{"formula": "AlCo2B2", "sg": "#65", "xc": "r2SCAN", "net magnetization [μB per atom]": 0.0}
{"formula": "Be2Sn2As3P", "sg": "C2", "xc": "r²SCANh", "net magnetization [μB per atom]": 0.0}
{"formula": "HoPtAs", "sg": "P63/mmc", "xc": "r2SCAN", "remark": "4f moments left out", "net magnetization [μB per atom]": 0.0}
{"formula": "CdZnSb2", "sg": "P212121", "xc": "r2SCAN", "net magnetization [μB per atom]": 0.0}
{"formula": "CaCr(PO4)2", "sg": "C2/m", "xc": "r²SCAN+U", "remark": "the magnetic order is undecided", "net magnetization [μB per atom]": 0.2}
{"formula": "Zr5N2", "sg": "#166", "xc": "r2SCAN", "net magnetization [μB per atom]": 0.2}
{"formula": "IrYGe", "sg": "#62", "xc": "r2SCAN", "net magnetization [μB per atom]": 0.0}
{"formula": "rynersonite (calcium metatantalate)", "xc": "r2SCAN", "net magnetization [μB per atom]": 0.0}
{"formula": "Ti10ZrHf", "sg": "#187", "xc": "r2SCAN", "net magnetization [μB per atom]": 0.0}
{"formula": "KMgBO3", "sg": "P213", "xc": "r2SCAN", "net magnetization [μB per atom]": 0.0}
{"formula": "GaZr4Ge7", "sg": "#119", "xc": "r2SCAN", "net magnetization [μB per atom]": 0.0}
{"formula": "TaAg3Se4", "sg": "#215", "xc": "r²SCAN+rVV10", "net magnetization [μB per atom]": 0.0}
{"formula": "Cd4Se3S", "sg": "#31", "xc": "r²SCAN+rVV10", "net magnetization [μB per atom]": 0.0}
{"formula": "CaSeO4 (calcium selenate)", "sg": "#60", "xc": "r2SCAN", "net magnetization [μB per atom]": 0.0}
{"formula": "CaHgSn2P4", "sg": "I-4", "xc": "r²SCAN+rVV10", "net magnetization [μB per atom]": 0.0}
{"formula": "Pd5Ce3Si", "sg": "#74", "xc": "r2SCAN", "remark": "the magnetic order is undecided", "net magnetization [μB per atom]": 0.1}
{"formula": "Pt5Cu2Sn", "sg": "P4/mmm", "xc": "r2SCAN", "net magnetization [μB per atom]": 0.0}
{"formula": "GaCo4Mn3", "sg": "#123", "xc": "r2SCAN", "net magnetization [μB per atom]": 1.5}
{"formula": "La5AlTe4", "sg": "I4/m", "xc": "r2SCAN", "net magnetization [μB per atom]": 0.0}
{"formula": "Ni4DyP2", "sg": "#136", "xc": "r2SCAN", "remark": "4f moments left out", "net magnetization [μB per atom]": 0.0}
{"formula": "Pt2ScSi", "sg": "#62", "xc": "r2SCAN", "net magnetization [μB per atom]": 0.0}
{"formula": "Rb2PbO3", "sg": "Cmc21", "xc": "r2SCAN", "net magnetization [μB per atom]": 0.0}
{"formula": "alpha-potassium nitrate", "sg": "#62", "xc": "HSE06", "net magnetization [μB per atom]": 0.0}
{"formula": "WInO4", "sg": "#2", "xc": "r2SCAN", "net magnetization [μB per atom]": 0.0}